Calculated properties

Formula & Space group & Method & Computed E_g sampled on the k-grid (possibly larger than the full-zone gap, set to 0 when less than 0.1 eV) [eV] \\
\hline
Na2Li3VO5 & #15 & r2SCAN & 2.67 \\